Simulation summary

Calculations on an O atom (bonded to 2 In and 1 Ga; 1.93 Å from the defect) at an O vacancy (charge 0; the missing O was bonded to 2 In and 1 Ga; nearest metals Ga at 1.2 Å, In at 1.8 Å, In at 2.6 Å, Ga at 3.3 Å and Zn at 3.6 Å) in low-density amorphous InGaZnO$_4$ (5.53 g/cm³) with r²SCAN (remark: such values missed their lab check; a learned potential made the glass) yield a ¹⁷O quadrupole coupling C_Q (eQV_zz/h) of 5.64 MHz and a quadrupolar asymmetry of 0.51.